DFT results

* Sn₆Ir₇Sc₄ (Im-3m): r2SCAN meta-GGA volume 18.3 Å³/atom